Calculated properties

crystal & space group & system & functional & remark & result \\
\hline
alpha-VAg$_3$O$_4$ & - & under biaxial strain of -2.25% in the (001) plane & GGA-PBEsol & - & lowest optical-branch frequency at the BZ center (negative for an imaginary mode) 43.27 cm^-1 \\
tetragonal NbBa$_2$ScO$_6$ & P4/mmm & fixed ScPb$_2$NbO$_6$ cell & MACE-MPA-0 (machine-learned potential) & - & lowest optical-branch frequency at the BZ center (negative for an imaginary mode) -121.1 cm^-1 \\
orthorhombic Al$_4$Co$_2$RhRu & Pmm2 & - & PET-OMat-S (machine-learned potential) & - & lowest optical-branch frequency at the BZ center (negative for an imaginary mode) 72.60 cm^-1 \\
trigonal Cd$_2$MgO$_3$ & P$\bar{3}$m1 & under biaxial strain of +2% in the (0001) plane & MACE-MPA-0 (machine-learned potential) & - & lowest optical-branch frequency at the BZ center (negative for an imaginary mode) 86.49 cm^-1 \\
ZrSiC2 & P3m1 & +2% biaxial strain in the (0001) plane & r²SCAN & - & lowest optical-branch frequency at the BZ center (negative for an imaginary mode) 56.87 cm^-1 \\
trigonal CdHgSTe & P3m1 & - & PET-OMAD-S (machine-learned potential) & - & lowest optical-branch frequency at the BZ center (negative for an imaginary mode) 18.40 cm^-1 \\
orthorhombic GeSi$_3$O$_8$ & Immm & P = 8 GPa & r²SCAN & - & lowest optical-branch frequency at the BZ center (negative for an imaginary mode) 205.0 cm^-1 \\
delafossite CrAgO$_2$ & - & - & SevenNet-l3i5 (machine-learned potential) & - & lowest optical-branch frequency at the BZ center (negative for an imaginary mode) 87.93 cm^-1 \\
NaLaTiTaO6 & F-43m & - & CHGNet 0.3.0 (machine-learned potential) & - & lowest optical-branch frequency at the BZ center (negative for an imaginary mode) -175.0 cm^-1 \\
SnZrS$_4$ & - & 2D sheet, uniaxially strained in-plane by +2%, normal to a shortest lattice vector & MACE-MPA-0 (machine-learned potential) & - & lowest optical-branch frequency at the BZ center (negative for an imaginary mode) 47.37 cm^-1 \\
trigonal Te & - & biaxially strained by +1.5% in the (10$\bar{1}$0) plane, cell otherwise fixed & PBEsol+D3 & - & lowest optical-branch frequency at the BZ center (negative for an imaginary mode) 71.08 cm^-1 \\
tetragonal MnP$_4$ & I4/mmm & I4/mmm starting geometry & PET-OMat-S (machine-learned potential) & not the ground state & lowest optical-branch frequency at the BZ center (negative for an imaginary mode) -216.8 cm^-1 \\
tetragonal Hg$_2$Pt & P4/mmm & uniaxial strain ε = +1.5% along [110] & GGA-PBEsol & - & lowest optical-branch frequency at the BZ center (negative for an imaginary mode) 50.40 cm^-1 \\
1T-PtSe$_2$ & P$\bar{3}$m1 & biaxially strained by -3% in the (0001) plane, cell otherwise fixed & PBE+D3(BJ) & - & lowest optical-branch frequency at the BZ center (negative for an imaginary mode) 167.3 cm^-1 \\
BiVC2 & P63mc & -2.4% biaxial strain in the (0001) plane & SevenNet-0+D3(BJ) (machine-learned potential) & doubtful: it relaxed to a cell whose proportions differ from the given one's by over 8% & lowest optical-branch frequency at the BZ center (negative for an imaginary mode) -29.25 cm^-1 \\
rhombohedral AlGa$_3$AsSb$_3$ & R3m & - & GGA-PBEsol & - & lowest optical-branch frequency at the BZ center (negative for an imaginary mode) 36.49 cm^-1 \\
rhombohedral SnCdBr$_6$ & R3 & - & PET-OMAD-S+D3(BJ) (machine-learned potential) & - & lowest optical-branch frequency at the BZ center (negative for an imaginary mode) 44.81 cm^-1 \\
tetragonal Al$_5$PAs$_4$ & I$\bar{4}$ & under biaxial strain of -4.5% in the (001) plane & GFN1-xTB (tight binding) & - & lowest optical-branch frequency at the BZ center (negative for an imaginary mode) 84.01 cm^-1 \\
orthorhombic Zn$_3$Ge$_3$As$_4$F$_4$ & Imm2 & - & SevenNet-l3i5 (machine-learned potential) & doubtful: it relaxed to a cell whose proportions differ from the given one's by over 8% & lowest optical-branch frequency at the BZ center (negative for an imaginary mode) -63.18 cm^-1 \\
anatase TiO$_2$ & - & shear strain of +1.5% between the [100] and [001] directions & PET-OMat-S (machine-learned potential) & - & lowest optical-branch frequency at the BZ center (negative for an imaginary mode) 100.7 cm^-1 \\
GaP & P63mc & on the lattice of InP & DFT-LDA & - & lowest optical-branch frequency at the BZ center (negative for an imaginary mode) 85.43 cm^-1 \\
rhombohedral AlGa$_2$N$_3$ & R3 & under biaxial strain of -1.2% in the (0001) plane & GGA-PBE & - & lowest optical-branch frequency at the BZ center (negative for an imaginary mode) 151.9 cm^-1; mean electronic dielectric constant ε$_∞$ 5.373 \\
monoclinic GeSi$_3$ & P2/m & uniaxial strain ε = +0.5% along [100] & Tersoff (force field) & - & lowest optical-branch frequency at the BZ center (negative for an imaginary mode) 132.7 cm^-1 \\
trigonal Al$_3$P$_2$As & P3m1 & - & PET-OMAD-S (machine-learned potential) & - & lowest optical-branch frequency at the BZ center (negative for an imaginary mode) 50.50 cm^-1 \\